Calculations on the reaction Ru(chd)(CO)3 → Ru(chd)(CO)2* + CO (Ru(chd)(CO)3 = tricarbonyl(1,3-cyclohexadiene)ruthenium) on non-crystalline Si3N4 with 4.3 surface NH2 and 4.3 surface NH per square nanometer (1.16 nm² slab cell, gas phase at 10 Pa) with transition-state theory on r2SCAN+rVV10 (remark: not checked against measurements; its edge-sharing tetrahedra may be unusually reactive; one patch of a glass that a learned potential made; the slab has a lower form) yield a Arrhenius activation energy of desorption of the gaseous product (250 °C) of 0.11 eV, a log10 of the prefactor of desorption of the gaseous product in s⁻¹ (250 °C) of 14.0 and a log10 of the rate constant of desorption of the gaseous product in s⁻¹ (250 °C) of 13.0.

With transition-state theory on optB88-vdW//r2SCAN+rVV10, we obtain for the reaction OH* + MeSH → SMe* + H2O (MeSH = methanethiol) on amorphous SiO2 with 4.1 OH per 100 Å² of surface (1.45 nm² slab cell, gas phase at 10 Pa) (remark: not checked against measurements; one patch of a glass that a learned potential made; the reference surface relaxed to a lower form; the slab has a lower form) a Arrhenius activation energy of desorption of the gaseous product (250 °C) of 0.35 eV and a log10 of the rate constant of desorption of the gaseous product in s⁻¹ (250 °C) of 11.7.